Calculated properties

When one He atom in InGaZnO₄ with an amorphous structure (at one cell's bottleneck, in a ring of 1 Ga, 1 In, 2 Zn and 4 O atoms, centred 1.58 Å from the nearest atom of the undisturbed glass, closest contact He to Zn 1.85 Å, at the transition state) is calculated with r2SCAN+rVV10 (remark: a learned potential made the glass), the net Bader charge of the helium atom is -0.03 e, the Δr_max of the host atoms is 0.31 Å and the glass-network distortion energy ΔE_dist is 0.48 eV. We ran BEEF-vdW on rescaled rev-vdW-DF2 geometries on Al/Ir-terminated IrAl(110) with one Ir atom 0.3 Å below the surface replaced by P (optimized geometry has P off its nominal site) (remark: the same calculation in rev-vdW-DF2 missed its lab check on pure metals) and found that its formation energy of substitutional P at the Ir site relative to PH₃(g) − 3/2 H₂(g) and Ir(s) is 0.97 eV and its energy of the impurity at this site relative to the same kind of site 4.4 Å deep (negative means more stable here) is -2.17 eV. We ran rev-vdW-DF2 on the reaction CH2CH* → C2H2* + H* on Pt(111) (remark: not checked against measurements) and found that its surface reaction energy ΔE, each adsorbate in its own cell is -0.02 eV. We ran DFT-r2SCAN on the 90 O atoms in amorphous In-Ga-Zn-O (In:Ga:Zn = 5:1:6) (non-defective cell, melt-quench realization 3) (remark: not checked against measurements; a learned potential made the glass) and found that its atom-to-atom spread (1σ) of the initial-state O 1s shift is 0.33 eV, its lowest O 1s binding energy relative to the mean over O atoms (initial state) is -0.82 eV and its highest initial-state O 1s binding energy minus the mean for the same atoms is 0.88 eV. We ran HSE06 on r2SCAN geometries on an O atom (bonded to 3 Ga; 3.82 Å from the defect) at an O vacancy holding one H (charge -1; as H on metal; the missing O was bonded to 4 Ga; nearest metals Ga at 1.2 Å, Ga at 1.5 Å, Ga at 3.2 Å, Ga at 3.4 Å and Ga at 3.4 Å) in glassy Ga₂O₃ (remark: such values missed their lab check; a learned potential made the glass; metals trap two of the electrons, and in HSE06 such forms are almost never as stable as charge +1) and found that its ¹⁷O NMR quadrupolar coupling parameter C_Q is 5.91 MHz. We ran rev-vdW-DF2 on adsorbed Ta(CH₃)₂ on Si-terminated TaSi₂(101̄2) and found that its net Bader charge of the adsorbate is 0.41 e, its ΔΦ_ads at an area of 1.53 nm² per adsorbate is -0.33 eV and its harmonic ν_max of the adsorbate is 2997 cm⁻¹. We ran ωB97M-V//ωB97X-D3(BJ) on the gas-phase dissociation Mg(vinyl)2 → Mg(vinyl) + C2H3 (remark: not checked against measurements) and found that its ΔE_diss(0 K) is 3.15 eV. We ran DFT-r2SCAN on polar orthorhombic (Pca21) ZrO2 with In on 6.25% of the cation sites and compensating vacancies on 1.56% of the O sites ((111) film at +2% biaxial strain, one quasi-random Zr30In2O63 cell) (remark: not checked against measurements) and found that its lattice constant a is 5.339 Å, its b is 5.121 Å and its unit-cell dimension along the c axis is 5.136 Å.